Simulation summary

We ran RPBE at r²SCAN's lattice on B on Al's site next to a vacancy of Al in wurtzite AlN (P63mc) (charge -1, C1 symmetry) and found that its smallest bond length r(B–N) at the defect centre is 1.573 Å.